crystal	space group	case	method	result
trigonal MgCd3Se3Te	#156	-	PET-OMAD-S+D3(BJ) (machine-learned potential)	heat of formation -0.58 eV per atom
cubic Pt7Pd	#225	under biaxial strain of +2.25% in the (001) plane	GFN1-xTB (tight binding)	average volume per atom 17.1 Å³/atom